First-principles data

LaCuO3 (space group R-3c) | r²SCAN | theoretical bandgap energy: 0.00 eV
tetragonal Ge1 Pd1 W1 (space group #129) | r²SCAN | theoretical bandgap energy: 0.00 eV
monoclinic As2 Cs1 Mn1 Te7 (space group #5) | HSE | theoretical bandgap energy: 0.00 eV
Ge4SSeTe2 (space group C2/m) | GGA-PBE | theoretical bandgap energy: 0.34 eV
trigonal C1 Ge2 Si2 Zr1 (space group #156) | AM05 | theoretical bandgap energy: 0.00 eV
Mo1 Re1 Te4, atomically thin sheet | revPBE | theoretical bandgap energy: 0.00 eV
rhombohedral As1 P1 Pb1 Sn1 (space group #160), with the lattice vectors of PbSnPSb | revPBE+D3(BJ) | theoretical bandgap energy: 0.28 eV
rhombohedral Be1 S2 Zn1 (space group #166) | GGA-PBE | theoretical bandgap energy: 0.26 eV